Calculated properties

At the optB86b-vdW level, B1 YbTe shows an elastic constant C33 of 118 GPa, an elastic constant C44 of 19.6 GPa and an elastic constant C66 of 19.6 GPa. According to RPBE, rhombohedral B4C has an elastic constant C33 of 511 GPa, an elastic constant C44 of 143 GPa and an elastic constant C66 of 190 GPa. At the revPBE level, CdCl2 in R-3m (remark: it relaxed far from the starting structure; the highest of several in any direction) shows a LO phonon at Γ of 213 cm⁻¹. According to HSE06+D3, Na2Mg(CO3)2 in R-3 has a calculated least direct gap of 6.82 eV. In experiments on TlCl (Pm-3m), the band gap is 3.25 eV (CsCl structure, 4.2 K, indirect, X6+ to R6-). At the HSE06, changed by as much as spin-orbit coupling changes the semilocal one level, TlCl in Pm-3m (on the r2SCAN+rVV10 structure) shows a calculated band gap of 2.11 eV. Experimentally, SmNbO4 (C2/c) has a static permittivity of 18.8 (ceramic, microwave frequency (GHz)). At the r2SCANh level, fergusonite SmNbO4 shows a static dielectric constant of 19.6. Measurements on Co (P63/mmc) find a saturation moment per atom of 1.72 μB (bulk). According to vdW-DF-cx, hcp Co has a magnetic moment of 1.59 μB per atom. According to PBE0, chalcopyrite CdSiAs2 (remark: of the electrons alone, at long wavelengths) has a refractive index of 3.21 and a birefringence of 0.0191. At the rev-vdW-DF2 level, cubic GaMo4S8 shows a formation energy of -0.86 eV per atom. Experiment gives NiCl2 (R-3m) a = 3.481, c = 17.3 Å (CdCl2 type, 298 K). According to AM05, CdCl2-type NiCl2 (remark: it relaxed far from the starting structure) has a lattice constant a of 3.433 Å and a lattice constant c of 27.531 Å. Experiment gives CaO (Fm-3m) a refractive index of 1.837 (lime, cubic, at 589 nm). At the r2SCAN with independent particles and HSE06's gap, at 589 nm level, lime (CaO) (structure relaxed at the r²SCAN level) shows a refractive index of 1.84 and a birefringence of 0.000. At the r2SCAN+rVV10 level, beta1-Ni3Si shows a volume of 10.3 Å³ per atom.